DFT results

intermetallic Co₃Zn (112̄0) (P6̄m2), 7.5 Å thick film by DFT-r2SCAN -> density of states within about 0.2 eV of the Fermi level 0.681 states/eV per atom, largest spin moment on one atom 2.093 μB
Bi₃Fe₂SbF₁₆ (Cm) by DFT-PBEsol -> formation energy -2.2 eV per atom
SnC₇ (tin carbide) (P4̄3m) by vdW-DF-cx -> bulk modulus 271 GPa
MgRhCoSi (F-43m), neutral Mg-on-Co antisite, 32-atom cell, from the pure elements by SCAN (remark: doubtful: it includes the strain energy of another functional's geometry) -> formation energy 1.4 eV
CaPb₂Br₆ (calcium lead bromide), neutral lead on the bromine site (next to 3 Pb) in a sheet, 27-atom simulation cell by WC -> net spin moment of the cell 1 μB, largest spin moment on one atom 0.554 μB
BaNi₄O₈ (barium nickel oxide) (R3̄m), tungsten dopant on a nickel site (site 1 of 2), x_W = 25% by r²SCAN+rVV10 -> net spin moment of the cell 4 μB, largest spin moment on one atom 1.144 μB
intermetallic MnRuNiGa (110) (F4̄3m), 4.1 Å thick film by MACE-MPA-0 (machine-learned potential) -> surface energy 1.6 J/m²
phi-AgIn2 (I4/mcm), Al substituting for In, 1 in 16 by EV93 (remark: doubtful) -> density of states within about 0.4 eV of the Fermi level 0.360 states/eV per atom
Ga8Se3S5 (P1), neutral Ga vacancy (site 2 of 8), 32-atom cell, from the pure elements by PET-OMat-S (machine-learned potential) (remark: doubtful: it includes the strain energy of another functional's geometry) -> formation energy 1.9 eV
intermetallic Sc₃Ru₂Co (C2/m), iron dopant on a ruthenium site, substituted fraction x = 1/8 by DFT-HSE06 (remark: doubtful: the cells may be in different spin or electronic states, so their differences needn't come from the stated change) -> density of states within about 0.4 eV of the Fermi level 0.439 states/eV per atom, net spin moment of the cell 4.62 μB
intermetallic TmHg (110) (Pm3̄m), 10.4 Å thick film by DFT-PBEsol -> work function 3.4 eV
Ru₃Te₈ (ruthenium telluride) (R3̄) by DFT-HSE06 -> calculated gap between filled and empty levels 0.000 eV
Hf₅TaC₆ (hafnium tantalum carbide) (C2/m), (010) slab, 14.6 Å thick film by DFT-HSE06 -> calculated band gap 0.0 eV
intermetallic MoAl₄ (Cm), tin dopant on an aluminum site (site 6 of 7), substituted fraction x = 1/24 by DFT-r2SCAN -> lattice constant a 5.277 Å, lattice constant b 17.74 Å, lattice constant c 5.233 Å, mean distance from the doped site to its 12 nearest neighbours 2.946 Å, change in volume per atom 1.629 %
barium nickel trioxide (BaNiO₃) (P6₃mc), scandium dopant on a barium site, substituted fraction x = 1/6 by DFT-PBEsol (remark: doubtful: the result may have an error that comes from the set-up or the analysis) -> mean distance from the doped site to its 18 nearest neighbours 3.068 Å
La₃FeAl₃Si₂ (lanthanum iron aluminum silicide) (P31m), neutral aluminum monovacancy, 27-atom simulation cell by DFT-HSE06 -> density of states within about 0.4 eV of the Fermi level 0.297 states/eV per atom, spin polarisation near the Fermi level 11.88 %, net spin moment of the cell 6.992 μB, largest spin moment on one atom 2.977 μB
ZnCaAsH (112̄0) (R3̄m), 10.2 Å thick film by mBEEF (remark: doubtful: it includes the strain energy of another functional's geometry) -> surface energy 0.6 J/m²
intermetallic NbRh₂Pd (P4/mmm) by DFT-PBEsol -> density of states within about 0.4 eV of the Fermi level 0.635 states/eV per atom
Sr2PtH6 (Cmce) by DFT-r2SCAN -> volume 12 Å³ per atom
intermetallic LaPdGa (P6̄m2), neutral lanthanum monovacancy, 36-atom simulation cell by DFT-r2SCAN -> mean outward shift of the defect site's first shell of neighbours -0.036 Å, largest shift of a host atom 0.234 Å
intermetallic HfTi₂Mo₉ (Immm) by DFT-PBEsol -> longitudinal speed of sound in a polycrystal 5.893 km/s, transverse speed of sound in a polycrystal 2.993 km/s, elastic Debye temperature 399.4 K
intermetallic Co₃Cu (P6̄m2), aluminum dopant on a cobalt site (site 2 of 4), x_Al = 4.17% by DFT-r2SCAN -> density of states within about 0.4 eV of the Fermi level 0.744 states/eV per atom, spin polarisation near the Fermi level -61.60 %, net spin moment of the cell 39.47 μB, largest spin moment on one atom 1.972 μB
ScAuO3 (Cmmm), neutral Au vacancy (site 2 of 2), 30-atom cell, from the pure elements by r²SCAN+D3(BJ) -> formation energy 4.3 eV
indium(II) sulfide (InS) (Cmcm) by HSE06+D3(BJ) -> calculated band gap 1.5 eV; vs experimental value: InS (orthorhombic, Pnnm): band gap 1.9 eV
intermetallic V₄Pd (010) (Fmmm), 4.2 Å thick film by vdW-DF (remark: doubtful: it includes the strain energy of another functional's geometry) -> surface energy 2.1 J/m²
Sr3Mg2Al4 (C2/m) by SevenNet-0 (machine-learned potential) (remark: without LO-TO splitting) -> highest zone-center phonon 250 cm⁻¹
W2TiMoS8 (P3m1), neutral W-on-Ti antisite, 48-atom cell, from the pure elements by r²SCAN+D3(BJ)+SOC (remark: doubtful: it includes the strain energy of another functional's geometry) -> formation energy 1.9 eV
Zn₃MgSi₄N₈ (C2) by DFT-PBEsol (remark: doubtful: it relaxed to a cell whose proportions differ from the given one's by over 8%) -> volume 10 Å³ per atom
Pd₃PtGe₂ (palladium platinum germanide) (C2/c), (001) slab, 3.8 Å thick film by DFT-HSE06 -> work function 4.7 eV
intermetallic Nb₂WMo (F4̄3m), neutral niobium on the molybdenum site, 32-atom cell, chemical potentials of the pure elements by PET-OMAD-S (machine-learned potential) -> formation energy 0.2 eV
intermetallic Ru₅Pt₇ (Cm), gold dopant on a platinum site (site 1 of 7), substituted fraction x = 1/21 by HSE03 -> density of states within about 0.4 eV of the Fermi level 0.805 states/eV per atom
hcp Au (P63/mmc), (11-20) surface, 5.7 Å film by DFT-r2SCAN (remark: doubtful) -> density of states within about 0.2 eV of the Fermi level 0.461 states/eV per atom